| Crystal | Case | Functional | Remark | Minimum O–H bond length [Å] | Largest bond length d(O–H) [Å] | Adsorbate–substrate bond distance d(O–Hf) [Å] | r(H···F) as hydrogen-bond donor [Å] | Height along the surface normal, measured from the adsorbate-free slab's topmost heavy atom [Å] |
|---|---|---|---|---|---|---|---|---|
| amorphous HfO2 surface with F at an areal density of 6.7 atoms/nm² | O atom (bonded to 2 H, and to Hf of the surface; donating an H bond to F) of intact adsorbed H2O, surface coverage 0.84 nm⁻² | r²SCAN+rVV10 | one small patch, and a learned potential made the glass; the surface is metastable, as it has a lower form; a bond of the surface opens | 0.96 | 0.99 | 2.25 | 1.61 | -0.6 |